First-principles data

At the r2SCAN level, the 99Ru Mössbauer spectrum of ZrRuGa [P-62m] shows a mean isomer shift δ with respect to metallic ruthenium of -0.12 mm/s.
According to r2SCAN, the 99Ru Mössbauer spectrum of VRu [Pmma] has a mean isomer shift δ with respect to metallic ruthenium of 0.09 mm/s.
According to r2SCAN, the 99Ru Mössbauer spectrum of Y5NiRu4 [P4/mmm] has a mean isomer shift δ with respect to metallic ruthenium of -0.18 mm/s.